DFT results

| Compound | Case | Functional | Remark | Result |
|---|---|---|---|---|
| elementary step CCHCH2CCCHCHC* + * → CHCCCH2CHC* + CHC* on Rh(211) | - | RPBE//rev-vdW-DF2 | not checked against measurements | surface reaction energy ΔE, each adsorbate in its own cell -0.56 eV |
| bare W(110) slab | reaction Hf(NMe2)4 → Hf(NMe2)3* + NMe2* (Hf(NMe2)4 = tetrakis(dimethylamido)hafnium) at a full inhibitor layer of trimethylamine (bound by NMe3 → C3H8N* + ½ H2; 3.4 per nm²), supercell area of 1.48 nm² | optB88-vdW//r2SCAN+rVV10 | not checked against measurements; the inhibitors move aside, over an unknown barrier | ΔEr for forming the adsorbed products from the non-interacting reactants 1.89 eV |